Calculations on AuGaSTe (space group Cc) with LAK yield a hole mass (harmonic mean over directions) of 0.665 m_e.
With DFT (PBEsol), we obtain for Pb5Ge3O8 (space group Cm) a hole mass (harmonic mean over directions) of 1.367 m_e.
With DFT (PBEsol), we obtain for Sn2PbBaO6 (space group Pmm2) (-4.5% biaxial strain in the (010) plane) (remark: doubtful) a hole mass (harmonic mean over directions) of 0.924 m_e.
Calculations on CoLi5SeO2 (space group P4/mmm) with MS-PBEl (remark: doubtful) yield a hole mass (harmonic mean over directions) of 3.222 m_e.
With HSE06 hybrid DFT, we obtain for PtNa2C6N6 (space group P-31m) (remark: doubtful) a hole mass (harmonic mean over directions) of 3.208 m_e.
With GLLB-SC, we obtain for K2NiF4-type rubidium tetrafluorozincate a hole mass (harmonic mean over directions) of 1.504 m_e.
Calculations on C4H12I4N2 (space group P-1) (at 9 GPa) with TASK yield a hole mass (harmonic mean over directions) of 1.097 m_e.
With DFT (PBEsol), we obtain for PbCuSeF (space group P4/nmm) a hole mass (harmonic mean over directions) of 0.925 m_e, a shear modulus (Hill average) of 21.78 GPa, a Young's modulus (Hill average) of 59.45 GPa, an elastic constant C11 of 119.3 GPa and an elastic constant C12 of 52.79 GPa.
Calculations on In2Sc2P3F3 (space group C2) (+3% uniaxial strain along [010], other dimensions held) with r2SCAN meta-GGA yield a hole mass (harmonic mean over directions) of 1.302 m_e, an energy relative to the unstrained cell of 4.186 meV/atom and a uniaxial stress, positive in tension of 2.474 GPa.
With DFT-LDA, we obtain for K2TeCl4I2 (space group I4/mmm) a hole mass (harmonic mean over directions) of 0.735 m_e.
With TASK, we obtain for silver dicyanamide (space group Cmcm) (+2% uniaxial strain along [001]) (remark: doubtful) a hole mass (harmonic mean over directions) of 1.071 m_e.
With rev-vdW-DF2, we obtain for BiAt3 (space group R-3) (remark: doubtful) a hole mass (harmonic mean over directions) of 1.233 m_e.
With GLLB-SC, we obtain for Bi2PbO6 (space group P-31m) (at 7.5 GPa) a hole mass (harmonic mean over directions) of 0.525 m_e.
Calculations on Ga2F3 (space group C2/m) (at 4 GPa) with r2SCAN meta-GGA yield a hole mass (harmonic mean over directions) of 1.381 m_e.
With DFT (PBEsol), we obtain for ZnRbCO3F (space group P-6m2) (remark: doubtful) a hole mass (harmonic mean over directions) of 2.374 m_e.
Calculations on MgGeO3 (space group P21/m) (+3% uniaxial strain along [010]) with HSE06+D3 (remark: doubtful) yield a hole mass (harmonic mean over directions) of 2.784 m_e.
With MS1, we obtain for Ni2BrCl3 (space group P1) (P1 order with 36% unlike pairs) a hole mass (harmonic mean over directions) of 4.068 m_e.
Calculations on CdCu2SiS2Se2 (space group C2) with r2SCAN meta-GGA yield a hole mass (harmonic mean over directions) of 0.457 m_e.
Calculations on Lu3O4Br (space group P4/mmm) with DFT (PBEsol) (remark: doubtful) yield a hole mass (harmonic mean over directions) of 1.159 m_e.
Calculations on C10H24As2O4 (space group C2/m) with DFT-LDA (remark: doubtful) yield a hole mass (harmonic mean over directions) of 1.722 m_e.
With HSE06 hybrid DFT, we obtain for LaYO3 (space group R-3) (-1.5% biaxial strain in the (11-20) plane) (remark: doubtful) a hole mass (harmonic mean over directions) of 1.374 m_e.
With r2SCAN meta-GGA, we obtain for FeLiBr2I2 (space group C2) (+1.5% biaxial strain in the (001) plane) (remark: doubtful) a hole mass (harmonic mean over directions) of 2.006 m_e.
Calculations on tristrontium tungstate (space group C2/m) (-1% biaxial strain in the (010) plane) with MVS yield a hole mass (harmonic mean over directions) of 2.732 m_e.
With revTPSS, we obtain for Mn2SeTe (space group Cm) a hole mass (harmonic mean over directions) of 0.786 m_e and a largest spin moment on one atom of 4.295 μB.